DFT results

When the band of the rock of CH3 bonded to N (the 2nd highest in wavenumber of 4 such; one mode per cell) at the reacting site after the step SiMe2(NMe2)2 → SiMe2(NMe2)* + NMe2* on clean α-Al2O3(0001) surface (1.4 nm² cell) is calculated with r²SCAN+rVV10 (remark: such values missed their lab check in r2SCAN+rVV10; other bonds also changed, which the equation doesn't show; the product may have lower forms), the harmonic normal-mode frequency is 1243 cm⁻¹.
We ran HSE06 on r²SCAN geometries on Ga-site B in the core of the 30° Ga-core Shockley partial in gallium arsenide in F-43m (Burgers vector 1/6⟨112⟩, line along ⟨110⟩, glide plane (111), core structure: glide set, with its core atoms paired along the line, one defect per 16.0 Å of line) (remark: the same calculation in r2SCAN missed its lab check in Si) and found that its defect–dislocation interaction energy, attraction counted as positive, Fermi energy 0.42 eV above the valence band edge is 0.38 eV and its defect–dislocation interaction energy, attraction counted as positive, Fermi energy 1.27 eV above the valence band edge is 0.38 eV.
We ran rev-vdW-DF2 on the splitting of SiClCH3* into CH3* and SiCl* on the (010) face of NiSi terminated by nickel and silicon (b the shortest axis, c the longest) and found that its transition-state C–Si bond length for the bond being broken is 2.09 angstrom, its ν_imag of the transition state (magnitude, slab frozen) is 102 cm⁻¹, its Bader charge on the adsorbate in the transition state (net) is -0.16 e and its ΔE_ZPE‡ for the forward reaction is -0.04 eV.
We ran RPBE on zirconium nitride in Fm-3m (under a constant hydrostatic tension of 2 GPa, in tension along [111], other stresses relaxed, stress and strain counted from the hydrostatic state) and found that its true tensile stress at 1% strain is 2.94 GPa, its true tensile stress at 2.5% strain is 7.35 GPa, its true tensile stress at 5% strain is 14.5 GPa, its true tensile stress at 7.5% strain is 21.7 GPa, its true tensile stress at 10% strain is 28.7 GPa and its true tensile stress at 12.5% strain is 35.4 GPa.
When an O atom (in C3H7O; bonded to C, and to 3 Ta of the surface) of reacted iPrOH (split into C3H7O (on Ta) and H (on Ta)) on bare θ-TaN(0001), ending in Ta (coverage 1.12 per nm²) is calculated with RPBE ΔSCF on r²SCAN+rVV10 geometries (remark: not checked against measurements; the surface is metastable, as it has a lower form; other products may be lower), the core-level O 1s binding-energy shift (relative to O bonded to H and C in gaseous iPrOH, after adding the adsorbate-free surface's work function) is -1.01 eV.
We ran r²SCAN + T-matrix and Boltzmann transport on Pd on Si's site in 4H-SiC in P63mc (4H polytype, hexagonal (h) Si site, charge +2, no free-carrier scattering, 1e20 defects/cm³) (remark: this method missed its lab check on dopants that give free carriers; the defect's scattering is probably a little low) and found that its average rate of phonon scattering by defects at 2 THz from bond-stiffness changes alone is 0.17 ns⁻¹, its average rate of phonon scattering by defects at 3 THz from bond-stiffness changes alone is 0.91 ns⁻¹, its average rate of phonon scattering by defects at 4 THz from bond-stiffness changes alone is 3.2 ns⁻¹, its average rate of phonon scattering by defects at 6 THz from bond-stiffness changes alone is 31 ns⁻¹, its average rate of phonon scattering by defects at 8 THz from bond-stiffness changes alone is 140 ns⁻¹ and its average rate of phonon scattering by defects at 12 THz from bond-stiffness changes alone is 78 ns⁻¹.
We ran ωB97X-D3(BJ) on the abstraction reaction MoF5 + SiCl3 → MoF4 + SiCl3F in the gas phase and found that its net atomic charge of Mo in the first product by Hirshfeld partitioning is 1.01 e, its interatomic distance R(Si-F) of the newly created bond in the second product is 1.58 angstrom, its BO_Mayer(Si–F) of the new bond in product 2 is 1.18 and its Hirshfeld charge of the silicon atom in the second product is 0.42 e.
When Zr(C2H5)CpCl2 adsorbed on Al-terminated D023-ZrAl3(110) is calculated with RPBE//rev-vdW-DF2 (remark: the same calculation in rev-vdW-DF2 missed its lab check; a bond is so stretched that an adsorbate may be little more than its pieces), the formation energy ΔE_f with respect to solid zirconium and gaseous CH4, HCl and H2 is 4.22 eV.
We ran HSE06-D3(BJ)//r²SCAN+rVV10 on the reaction O-H* + GeCl4 → O-GeCl3* + HCl (first ligand exchange) on hydroxylated monoclinic HfO2(-111), with 2.3 terminal OH and 2.3 bridging OH per nm² (1.31 nm² cell) (remark: not checked against measurements; other bonds change too) and found that its reaction energy with reactants and products at infinite separation is -0.42 eV, its net energy change for adsorption plus surface reaction, starting from separated reactants and excluding product desorption is -1.08 eV and its energy change on desorption of the product molecule (adsorbed → gas) is 0.66 eV.
We ran DFT (PBEsol) on the band of the torsion of OH bonded to Si (mixed with the motion of the slab's own bonds; the highest in wavenumber of 3 such; one mode per cell) at the reacting site after the step Si-O-H* + HfCl4 → Si-O-HfCl3* + HCl (earlier: SiCl4 binds at O-H and loses Cl as HCl, then H2O replaces the grafted group's Cl with OH, releasing HCl (three times)) on hydroxylated α-cristobalite SiO2(101) (single silanols, 4.9 OH/nm²) (1.6 nm² cell) (remark: not checked against measurements; the product may have lower forms; less sure, as it couples to atoms that were held) and found that its I_IR per cell (E ⊥ surface) is 9.2 km/mol.
We ran DFT (r2SCAN) on the Σ9 (771)/(-5-57)[1-10] asymmetric tilt grain boundary in rock-salt MgO (remark: not checked against measurements) and found that its ideal fracture energy referenced to plain, relaxed crystal surfaces is 4.27 J/m2 and its perfect-crystal cleavage energy for the planes of the boundary is 6.95 J/m2.
When an unsupported 6-cation-layer HfO2 (001) slab cleaved from the monoclinic P21/c phase (2×1 cell, bare, doped with 2 In for Hf and 1 O vacancy per 53 Å² cell, dopants in the second cation layer) is calculated with r²SCAN+rVV10 (remark: this method missed its lab check), the E_seg(In) vs. slab center, negative means segregation is favored is -0.131 eV per In.
We ran HSE06 (partly with r²SCAN force constants) + T-matrix and Boltzmann transport on an Au substitutional on Si in zinc-blende Ge0.5Si0.5 (ordered model, charge +1, no free-carrier scattering, 1e20 defects/cm³, 300 K, relaxation-time approximation) (remark: the same calculation in r2SCAN missed its lab check on dopants that give free carriers; rough, as its electronic state depends on the k-points; the real, disordered material conducts heat much less well; rough, as an atom is too loosely held to be harmonic; the force constants are rough) and found that its upper cutoff frequency for 50% of the cumulative phonon thermal conductivity is 3.3 THz and its mean free path below which phonons carry 50% of the heat is 26 nm.
We ran PBEsol + non-self-consistent spin-orbit coupling on rescaled r²SCAN geometries on a freestanding 3.11-nm-thick (0001)-oriented thin film of Al3Pt2 in P-3m1 (30 atomic layers, both faces Al-terminated and cut 0.97 Å above the next Pt layer, 300 K, current along [1-100]) (remark: not checked against measurements) and found that its ballistic electrical conductance per unit width with a rigid -0.2 eV shift of the Fermi level is 20.5 G₀/nm, its ballistic electrical conductance per unit width with a rigid -0.1 eV shift of the Fermi level is 19.6 G₀/nm, its ballistic electrical conductance per unit width with a rigid +0.1 eV shift of the Fermi level is 17.1 G₀/nm and its ballistic electrical conductance per unit width with a rigid +0.2 eV shift of the Fermi level is 16.3 G₀/nm.
We ran harmonic transition-state theory on rev-vdW-DF2 on the reaction HCl* → Cl* + H* on Si-terminated PtSi(011) (axes b < a < c) precovered with 6.3 Cl per nm² (1.58 nm² cell) (remark: this method missed its lab check on clean surfaces' barriers; the surface itself rearranges) and found that its log10 k_fwd (s⁻¹) at 200 °C is 4.5, its log10 k_fwd (s⁻¹) at 300 °C is 5.7, its log10 k_fwd (s⁻¹) at 400 °C is 6.4 and its base-10 logarithm of the reaction probability per incident gas molecule at 300 °C, if not blocked by the layer is -7.0.
We ran DFT (PBEsol) on randomly distributed substitutional Sb on Si sites in cobalt disilicide in Fm-3m (2.9 per 100 lattice sites, or 4% of the Si sites) and found that its theoretical density is 5.34 g/cm³ and its volume change relative to the perfect crystal with the same number of lattice sites (uncertainty at least 0.5 percentage points) is 2.2 %.